Calculated properties

Formula & Case & Method & Remark & Result \\
\hline
hydrogenated amorphous silicon, with 10% H (modelled as H12Si108) & reaction Si-Si + H2 → Si-H + H-Si of one molecule with one Si-Si bond, at one 2.44 Å bond picked as typical, with the attacked Si bonded to 4 Si, and the leaving Si to 4 Si at angles of 99°, 107° and 132° to the bond & r2SCAN+rVV10 & barely checked against measurements; a learned potential made the glass; other bonds change too; probably about 0.2 eV too low, to judge by coupled cluster on molecules; the highest of 4 saddles & activation energy E$_{a}$ from the lowest-energy pre-reaction state at the bond 2.13 eV \\
H-terminated Si(100)-(2×1), one H per dimer atom & etch step (*Si)2(*SiH)GeF + HF(g) → (*Si)2GeF2 + *SiH2 (HF breaking the Ge-Si dimer bond; Ge in place of the reacting Si atom), 1.18 nm² surface cell & ωB97M-V//r2SCAN+rVV10 & r2SCAN+rVV10 missed its lab check on barriers & E$_{a}$ from the adsorbed state 1.73 eV; transition-state energy relative to the separated reactants 1.28 eV; reverse activation energy 2.02 eV \\
gas-phase reaction B(CF3)Cl2 → B(CF3)Cl + Cl & - & PBE0-D3(BJ) & - & d(B-Cl) to the leaving ligand in the reactant 1.723 Å; total Wiberg-Mayer bond index to the leaving ligand 1.29; relaxed force constant of the bond that breaks 389 N/m; atoms-in-molecules (AIM) charge on the leaving ligand in the reactant -0.68 e; electronic bond dissociation energy without fragment relaxation 514 kJ mol⁻¹ \\
amorphous InGaZnO$_{4}$ & In atom (bonded to 5 O; 3.35 Å from the defect) at interstitial H (charge -1; as a hydroxyl; nearest metals Ga at 2.4 Å, Zn at 2.7 Å, In at 2.7 Å, Ga at 2.9 Å and Ga at 3.0 Å) & r2SCAN meta-GGA & such values missed their lab check, which had only other elements; a learned potential made the glass; metals trap two of the electrons, and in HSE06 such forms are almost never as stable as charge +1; includes a lasting rearrangement of the glass & quadrupole coupling constant C_Q of ¹¹⁵In 236 MHz; η$_{Q}$ 0.23 \\
aqueous cleavage of the Sb-O bond of Sb(OH)2-OSb(OH)2 (a cluster model of the native oxide of a III-V compound of Sb) by F⁻ & 3 added explicit waters, c(etchant) = 1 mol/L, along the associative path & r2SCAN-D4/SMD//B3LYP-D4 & this method missed its lab check & relative free energy ΔG of the adduct INT3 at 25 °C with the separated reactants as reference 45.8 kJ mol⁻¹; ΔG(separated reactants → product complex) at 25 °C 26.2 kJ mol⁻¹ \\
reaction MoCp2Cl2* + O* → MoCpCl2* + cyclo[CH(O)CHCHCHCH]* on Mo(110) & - & harmonic transition-state theory on optB88-vdW//rev-vdW-DF2 & the same calculation in rev-vdW-DF2 missed its lab check on barriers; the barrier may be far too high, as the path may not begin at the reactant's lowest pose; only an estimate, as no saddle converged; further bonds break past the saddle & common logarithm of the rate constant of the forward reaction in s⁻¹ per site, at 200 °C and unit coverages 2.2; common logarithm of the rate constant of the forward reaction in s⁻¹ per site, at 300 °C and unit coverages 4.0; common logarithm of the rate constant of the forward reaction in s⁻¹ per site, at 400 °C and unit coverages 5.3; base-10 logarithm of the per-site reverse rate constant in s⁻¹ at 300 °C and unit coverages -6.2 \\
slab model of the orthorhombic Pca21 HfO$_{2}$ (001) surface (free-standing, 3 cation layers) & polar along c, both faces bare & r2SCAN on r2SCAN+rVV10 geometries & not checked against measurements; includes the effect of the field from its faces' net charge; it may have no barrier to the lower form; only metastable & slab energy in excess of the bulk crystal divided by the total area of both surfaces 2.438 J m-2; ΔE$_{tot}$ w.r.t. the bulk P21/c phase 1390.4 meV per cation \\
dissociation of adsorbed HCN into adsorbed CN and H on the Si/Ti-terminated Ti$_{5}$Si$_{3}$(0001) surface & - & optB88-vdW//rev-vdW-DF2 & the same calculation in rev-vdW-DF2 missed its lab check; its magnetic state may differ from rev-vdW-DF2's; the program warned about an electronic state & E$_{TS}$ − E$_{IS}$, with the adsorbed reactant as initial state 1.84 eV; transition-state energy relative to the gas-phase reactant -2.22 eV \\